Calculated properties

Formula	Symmetry	Method	Remark	E_f [eV per atom]
Ba1 Bi2 Ca2	No. 164	PBEsol	-	-0.94
Co3 Fe1 Pd2	No. 10	PBEsol	-	0.07
Ni2 Si1 Ti1	No. 225	r²SCAN+rVV10	-	-0.65
C1 N3 Nb1 W3	No. 156	PET-OMat-S (machine-learned potential)	-	-0.40
Y2Cu2GeSn	P3m1	HSE06	-	-0.74
Ag1 Al1 Cs1 F6	No. 5	LDA	-	-2.72
Mo8 Nb1 Ta1	No. 2	BEEF-vdW	-	-0.09
AgSbF4	P4/mmm	PBEsol+D4	-	-1.77
Ga6 S1 Se5	No. 156	r²SCAN+D3(BJ)	-	-0.70
S4 Se6 Ti2 Zr3	No. 156	LDA	doubtful: it includes the strain energy of another functional's geometry	-1.33
delafossite copper gallium oxide	No. 166	HSE06	-	-1.43
O6 Pb2 Sn1 Ti1	No. 99	MACE-MPA-0 (machine-learned potential)	-	-1.99
B1 Rh6 Sc2	No. 225	HSE06	-	-0.96
Y3Zn2CdIn6	C2/m	r²SCAN+D3(BJ)-ATM	-	-0.49
B1 Hg2	No. 164	LDA	-	0.39
Sb1 Se1 Y1	No. 139	SevenNet-0 (machine-learned potential)	-	-1.31
La2RuCuC	P4/mmm	r2SCAN	-	-0.24
S1 Se1 Te2 Zn4	No. 121	PBEsol	-	-0.53
Al3 Ca3 Ir1 Si2	No. 189	SCAN	-	-0.62
Cd1 Te6 Zn5	No. 160	optB86b-vdW	-	-0.39
Au2Cu2In	C2/m	HSE06	-	-0.12
Pd5 Sr1	No. 191	SevenNet-l3i5 (machine-learned potential)	-	-0.37
ZrNiCuAl	F-43m	r²SCAN-L	-	-0.50
As2 Ca1 Mn2	No. 11	PBEsol	doubtful	-0.53